We ran r2SCAN+rVV10 on RbK₂AcCl₆ (P2₁/c) and found that its mean Bader basin volume (Rb) is 28.0 Å³, its mean Bader basin volume (K) is 22.2 Å³, its mean Bader basin volume (Ac) is 24.4 Å³ and its mean Bader basin volume (Cl) is 38.4 Å³.
We ran r2SCAN on Sc₃AsPO (P2₁/m) and found that its elastic constant (C46) is 10.7 GPa.
When La2NiPt3Si4 (P-4m2) is calculated with r2SCAN, the states at the Fermi level is 0.54 per eV per atom.
We ran r2SCAN on BaAl₂ (C2/m) and found that its interband ε2 (3 eV) is 15 and its interband ε2 (5 eV) is 4.2.
When MgPd₂Bi (Fm3̄m) is calculated with r2SCAN, the interband ε2 (3 eV) is 14 and the interband ε2 (5 eV) is 5.2.
When C₁₂H₁₄Cu₃I₃N₄S (P1̄) is calculated with r2SCAN+rVV10, the bulk over shear modulus is 2.56, the longitudinal sound speed is 2.86 km/s, the transverse sound speed is 1.45 km/s, the mean sound speed is 1.63 km/s, the Debye temperature is 207 K and the minimum lattice thermal conductivity is 0.59 W/(m K).
We ran r2SCAN on Na₂CePmS₄ (P2/m) and found that its net moment without the 4f moments of Pm is 1 μB per formula unit and its magnetisation without the 4f moments of Pm is 0.060 T.
We ran r2SCAN on CsBrF₂ (R3̄m) and found that its mean Bader basin volume (Cs) is 37.8 Å³, its mean Bader basin volume (Br) is 36.8 Å³ and its mean Bader basin volume (F) is 16.5 Å³.
When Co₂Ni₃Cu (P4/mmm) is calculated with r2SCAN with spin–orbit coupling, the orbital moments (spins along c, Co) is 0.076 μB and the orbital moments (spins along a, Co) is 0.071 μB.
We ran r2SCAN on Ti2NbPd8 (C2/m) and found that its field gradient Vzz (Ti) is -0.27 ×10²¹ V/m², its field gradient's asymmetry (Ti) is 0.26, its quadrupole coupling size (Ti) is 1.62 MHz, its highest NQR line (Ti) is 0.344 MHz, its field gradient Vzz (Nb) is -2.85 ×10²¹ V/m² and its field gradient's asymmetry (Nb) is 0.70.
When Mg₁₄CoFeO₁₆ (P4/mmm) is calculated with r2SCAN+U, the largest spin moment within a sphere is 3.43 μB.
When CsIrPbH₆ (P3m1) is calculated with r2SCAN, the energy above hull is 0.0 meV/atom, the cohesive energy is 2.95 eV/atom, the density is 6.33 g/cm³ and the formation energy with spin-orbit coupling is -0.189 eV/atom.